Simulation summary

Pd substituting for one Si atom at a depth of 1.5 Å in Si-terminated CoSi2(111), Pd displaced from the lattice site after relaxation by rev-vdW-DF2 → vertical position of Pd above the clean surface's outermost atoms 0.64 Å, distance of Pd from the ideal lattice position 2.10 Å, d_min(Pd–Si) 2.36 Å, d_min(Pd–Co) 2.59 Å, Bader effective charge of Pd -0.54 e, maximum host-atom displacement 0.18 Å